Calculations on β-strontium imide with r²SCAN yield a magnitude of C_Q(N) of 3.15 MHz, a highest pure quadrupole resonance frequency of nitrogen of 2.36 MHz, a V_zz(H) of 3.78 ×10²¹ V/m², an asymmetry parameter η of the H EFG tensor of 0.03, a magnitude of C_Q(H) of 0.261 MHz and a highest pure quadrupole resonance frequency of hydrogen of 0.198 MHz. Calculations on NaVS2 (space group R3m) with r²SCAN yield a magnitude of C_Q(V) of 7.36 MHz and a highest pure quadrupole resonance frequency of vanadium of 1.50 MHz. Calculations on BaLaAl2Ge2 (space group P-3m1) with r²SCAN yield a magnitude of C_Q(La) of 24.6 MHz, a highest pure quadrupole resonance frequency of lanthanum of 5.27 MHz, a V_zz(Al) of -0.47 ×10²¹ V/m², an asymmetry parameter η of the Al EFG tensor of 0.00, a magnitude of C_Q(Al) of 1.65 MHz and a highest pure quadrupole resonance frequency of aluminum of 0.495 MHz. Calculations on Ba2Ag4Au3In (space group P-4m2, tetragonal) with r²SCAN yield a magnitude of C_Q(In) of 218 MHz and a highest pure quadrupole resonance frequency of indium of 36.4 MHz. With r²SCAN, we obtain for Sc2Pd3In2 (space group R-3m) a magnitude of C_Q(In) of 158 MHz and a highest pure quadrupole resonance frequency of indium of 26.3 MHz. With r²SCAN, we obtain for ZnScRhO4 (space group Imma) a magnitude of C_Q(Sc) of 7.17 MHz, a highest pure quadrupole resonance frequency of scandium of 1.41 MHz, a V_zz(Rh) of -2.53 ×10²¹ V/m² and an asymmetry parameter η of the Rh EFG tensor of 0.05. Calculations on TaNb3N (space group P2/m, monoclinic) with r²SCAN yield a magnitude of C_Q(N) of 0.818 MHz and a highest pure quadrupole resonance frequency of nitrogen of 0.750 MHz. Calculations on BiAlS3 (space group P2_1/c, monoclinic) with r2SCAN+rVV10 yield a magnitude of C_Q(Al) of 5.79 MHz and a highest pure quadrupole resonance frequency of aluminum of 1.54 MHz. Calculations on Pb2MnAlO2(BO3)2 (space group P2_1/c, monoclinic) with r2SCAN+U yield a magnitude of C_Q(B) of 2.50 MHz and a highest pure quadrupole resonance frequency of boron of 1.26 MHz. Calculations on CaCo(SeO4)2 (space group R-3, rhombohedral) with r2SCAN+U yield a magnitude of C_Q(Co) of 95.8 MHz, a highest pure quadrupole resonance frequency of cobalt of 20.5 MHz, a V_zz(Se) of -1.41 ×10²¹ V/m² and an asymmetry parameter η of the Se EFG tensor of 0.00. Calculations on CrGe (chromium monogermanide) (space group P2_13, cubic) with r²SCAN yield a magnitude of C_Q(Ge) of 42.4 MHz and a highest pure quadrupole resonance frequency of germanium of 6.95 MHz. With r²SCAN, we obtain for Cu2MnSnSeS3 (space group Cm, monoclinic) a magnitude of C_Q(Mn) of 11.6 MHz, a highest pure quadrupole resonance frequency of manganese of 3.18 MHz, a V_zz(Sn) of -1.76 ×10²¹ V/m², an asymmetry parameter η of the Sn EFG tensor of 0.28, a V_zz(Se) of 28.2 ×10²¹ V/m² and an asymmetry parameter η of the Se EFG tensor of 0.03. With r²SCAN, we obtain for Sr2Zn3Al2 (space group C2/m, monoclinic) a magnitude of C_Q(Al) of 3.94 MHz and a highest pure quadrupole resonance frequency of aluminum of 1.07 MHz. Calculations on CuGaO2 (copper(I) gallium oxide) (space group I-42d, tetragonal) with r²SCAN yield a magnitude of C_Q(Ga) of 5.48 MHz, a highest pure quadrupole resonance frequency of gallium of 2.74 MHz, a V_zz(O) of 4.31 ×10²¹ V/m², an asymmetry parameter η of the O EFG tensor of 0.95, a magnitude of C_Q(O) of 2.67 MHz and a highest pure quadrupole resonance frequency of oxygen of 0.711 MHz. Calculations on CaBiO3 (space group R-3) with r²SCAN yield a magnitude of C_Q(Bi) of 59.1 MHz, a highest pure quadrupole resonance frequency of bismuth of 9.85 MHz, a V_zz(O) of 9.23 ×10²¹ V/m², an asymmetry parameter η of the O EFG tensor of 0.36, a magnitude of C_Q(O) of 5.72 MHz and a highest pure quadrupole resonance frequency of oxygen of 1.67 MHz. Calculations on Sr2Ag6ZnGa (space group C2/m, monoclinic) with r²SCAN yield a magnitude of C_Q(Zn) of 16.8 MHz, a highest pure quadrupole resonance frequency of zinc of 4.98 MHz, a V_zz(Ga) of 4.69 ×10²¹ V/m², an asymmetry parameter η of the Ga EFG tensor of 0.45, a magnitude of C_Q(Ga) of 19.4 MHz and a highest pure quadrupole resonance frequency of gallium of 10.0 MHz. With r2SCAN+rVV10, we obtain for ZrGeTeSe3 (space group Cmc2_1, orthorhombic) a magnitude of C_Q(Ge) of 59.0 MHz, a highest pure quadrupole resonance frequency of germanium of 9.83 MHz, a V_zz(Te) of 26.9 ×10²¹ V/m² and an asymmetry parameter η of the Te EFG tensor of 0.13. With r2SCAN+rVV10, we obtain for Y6InGe2Te3 (space group C2/m, monoclinic) a magnitude of C_Q(Ge) of 4.74 MHz and a highest pure quadrupole resonance frequency of germanium of 0.737 MHz. With r²SCAN, we obtain for Sr2CaRh4As3 (space group P-4m2, tetragonal) a magnitude of C_Q(Ca) of 2.97 MHz and a highest pure quadrupole resonance frequency of calcium of 0.637 MHz. Calculations on KSr2Nb3O9 (space group P-3m1, trigonal) with r²SCAN yield a magnitude of C_Q(Sr) of 5.12 MHz and a highest pure quadrupole resonance frequency of strontium of 0.854 MHz. With r²SCAN, we obtain for Ca12Cu6In (space group Im-3) a magnitude of C_Q(Cu) of 17.0 MHz, a highest pure quadrupole resonance frequency of copper of 8.51 MHz and a V_zz(In) of 0.00 ×10²¹ V/m². With r²SCAN, we obtain for La2MgIn (space group P4/mmm, tetragonal) a magnitude of C_Q(Mg) of 1.67 MHz, a highest pure quadrupole resonance frequency of magnesium of 0.502 MHz, a V_zz(In) of 1.03 ×10²¹ V/m², an asymmetry parameter η of the In EFG tensor of 0.00, a magnitude of C_Q(In) of 19.3 MHz and a highest pure quadrupole resonance frequency of indium of 3.21 MHz. Calculations on ScPdAg (space group Cmcm, orthorhombic) with r²SCAN yield a magnitude of C_Q(Pd) of 119 MHz, a highest pure quadrupole resonance frequency of palladium of 33.9 MHz, a V_zz(Ag) of -1.41 ×10²¹ V/m² and an asymmetry parameter η of the Ag EFG tensor of 0.80. Calculations on Rb2CaPbBi2 (space group Ibam) with r2SCAN+rVV10 yield a magnitude of C_Q(Bi) of 454 MHz and a highest pure quadrupole resonance frequency of bismuth of 70.7 MHz.